Computed values

GePbTe3Tl (P21/m, monoclinic) by r²SCAN+rVV10 → mean Bader charge on thallium atoms 0.47 e, mean Bader charge on lead atoms 0.72 e, mean Bader charge on germanium atoms 0.34 e, mean Bader charge on tellurium atoms -0.51 e
CuAuIn (Imma) by r2SCAN → mean Bader charge on copper atoms 0.09 e, mean Bader charge on gold atoms -0.66 e, mean Bader charge on indium atoms 0.57 e
Bi2ScRhO6 (P21/c) by r2SCAN → mean Bader charge on bismuth atoms 1.94 e, mean Bader charge on scandium atoms 2.08 e, mean Bader charge on rhodium atoms 1.36 e, mean Bader charge on oxygen atoms -1.22 e
Pd3Zn5 (Fmmm, orthorhombic) by r2SCAN → mean Bader charge on palladium atoms -0.53 e, mean Bader charge on zinc atoms 0.32 e
MoPt4Rh (C2/m, monoclinic) by r2SCAN → mean Bader charge on molybdenum atoms 1.24 e, mean Bader charge on rhodium atoms 0.10 e, mean Bader charge on platinum atoms -0.33 e
B5Na3O10Sr (P-1, triclinic) by r2SCAN → mean Bader charge on sodium atoms 0.89 e, mean Bader charge on strontium atoms 1.67 e, mean Bader charge on boron atoms 2.41 e, mean Bader charge on oxygen atoms -1.64 e
matlockite-type BaClF (P4/nmm, tetragonal) by r2SCAN → mean Bader charge on barium atoms 1.67 e, mean Bader charge on chlorine atoms -0.82 e, mean Bader charge on fluorine atoms -0.85 e
C3GeZr4 (P63/mmc, hexagonal) by r2SCAN → mean Bader charge on zirconium atoms 1.85 e, mean Bader charge on germanium atoms -1.17 e, mean Bader charge on carbon atoms -2.08 e
BeCsDySe3 (P21/m, monoclinic) by r²SCAN+rVV10 → mean Bader charge on cesium atoms 0.81 e, mean Bader charge on dysprosium atoms 1.88 e, mean Bader charge on beryllium atoms 1.63 e, mean Bader charge on selenium atoms -1.44 e
K2Y4Sn2S11 (P4/ncc) by r²SCAN+rVV10 → mean Bader charge on potassium atoms 0.86 e, mean Bader charge on yttrium atoms 2.03 e, mean Bader charge on tin atoms 1.60 e, mean Bader charge on sulfur atoms -1.18 e
CuPd2Pt3 (C2/c, monoclinic) by r2SCAN → mean Bader charge on palladium atoms 0.05 e, mean Bader charge on platinum atoms -0.16 e, mean Bader charge on copper atoms 0.39 e
MnRu2Ti (P4/mmm, tetragonal) by r2SCAN → mean Bader charge on titanium atoms 1.45 e, mean Bader charge on manganese atoms 0.67 e, mean Bader charge on ruthenium atoms -1.06 e
BCr3O6 (Pnma, orthorhombic) by r²SCAN+U → mean Bader charge on chromium atoms 1.88 e, mean Bader charge on boron atoms 2.42 e, mean Bader charge on oxygen atoms -1.34 e
AgPdScY (F-43m, cubic) by r2SCAN → mean Bader charge on yttrium atoms 1.65 e, mean Bader charge on scandium atoms 1.53 e, mean Bader charge on palladium atoms -1.81 e, mean Bader charge on silver atoms -1.38 e
Co3GaSm3 (Cmcm, orthorhombic) by r2SCAN → mean Bader charge on samarium atoms 1.22 e, mean Bader charge on cobalt atoms -0.98 e, mean Bader charge on gallium atoms -0.71 e
AgMnZn3 (Cmcm, orthorhombic) by r2SCAN → mean Bader charge on manganese atoms 0.51 e, mean Bader charge on silver atoms -0.18 e, mean Bader charge on zinc atoms -0.11 e
Hf4NSe5 (C2/m, monoclinic) by r2SCAN → mean Bader charge on hafnium atoms 1.88 e, mean Bader charge on nitrogen atoms -2.06 e, mean Bader charge on selenium atoms -1.09 e
BeBi2K4 (R-3m, rhombohedral) by r²SCAN+rVV10 → mean Bader charge on potassium atoms 0.75 e, mean Bader charge on beryllium atoms 1.25 e, mean Bader charge on bismuth atoms -2.12 e
CsMo2O8Tl (P-3m1, trigonal) by r2SCAN → mean Bader charge on cesium atoms 0.92 e, mean Bader charge on thallium atoms 1.87 e, mean Bader charge on molybdenum atoms 2.72 e, mean Bader charge on oxygen atoms -1.03 e
AgCu2Y2 (P4/mbm, tetragonal) by r2SCAN → mean Bader charge on yttrium atoms 1.62 e, mean Bader charge on copper atoms -1.13 e, mean Bader charge on silver atoms -0.98 e
Be6N4OSr (C2/c, monoclinic) by r2SCAN → mean Bader charge on strontium atoms 1.57 e, mean Bader charge on beryllium atoms 1.72 e, mean Bader charge on oxygen atoms -1.69 e, mean Bader charge on nitrogen atoms -2.55 e
Ca2YNbO6 (Pc) by r2SCAN → mean Bader charge on calcium atoms 1.58 e, mean Bader charge on yttrium atoms 2.23 e, mean Bader charge on niobium atoms 2.86 e, mean Bader charge on oxygen atoms -1.38 e
Au8Ga2Sn (C2/m, monoclinic) by r2SCAN → mean Bader charge on gold atoms -0.30 e, mean Bader charge on gallium atoms 0.75 e, mean Bader charge on tin atoms 0.91 e
Al2NiSi (P-3m1, trigonal) by r2SCAN → mean Bader charge on nickel atoms -2.31 e, mean Bader charge on aluminum atoms 1.79 e, mean Bader charge on silicon atoms -1.26 e
Ag6VF12 (R-3) by r2SCAN → mean Bader charge on silver atoms 0.94 e, mean Bader charge on vanadium atoms 2.49 e, mean Bader charge on fluorine atoms -0.68 e
AgBiZnF6 (P-31c) by r2SCAN → mean Bader charge on silver atoms 0.81 e, mean Bader charge on bismuth atoms 2.25 e, mean Bader charge on zinc atoms 1.51 e, mean Bader charge on fluorine atoms -0.76 e
Sc2Te6Tl2U (C2/m, monoclinic) by r²SCAN+rVV10 → mean Bader charge on thallium atoms 0.51 e, mean Bader charge on scandium atoms 1.69 e, mean Bader charge on uranium atoms 1.76 e, mean Bader charge on tellurium atoms -1.03 e
BaK2O7Pa2 (I4/mmm, tetragonal) by r2SCAN → mean Bader charge on potassium atoms 0.86 e, mean Bader charge on barium atoms 1.60 e, mean Bader charge on protactinium atoms 2.91 e, mean Bader charge on oxygen atoms -1.31 e
AuLaO2 (Immm, orthorhombic) by r2SCAN → mean Bader charge on lanthanum atoms 2.13 e, mean Bader charge on gold atoms 0.30 e, mean Bader charge on oxygen atoms -1.22 e
Ca2O12Rb2S3 langbeinite by r2SCAN → mean Bader charge on rubidium atoms 0.91 e, mean Bader charge on calcium atoms 1.69 e, mean Bader charge on sulfur atoms 4.10 e, mean Bader charge on oxygen atoms -1.46 e
Ni2Rh2Si4Y3 (Immm, orthorhombic) by r2SCAN → mean Bader charge on yttrium atoms 1.76 e, mean Bader charge on nickel atoms -1.03 e, mean Bader charge on rhodium atoms -1.08 e, mean Bader charge on silicon atoms -0.26 e
BiOSc2 (P4/nmm, tetragonal) by r2SCAN → mean Bader charge on scandium atoms 1.62 e, mean Bader charge on bismuth atoms -1.73 e, mean Bader charge on oxygen atoms -1.52 e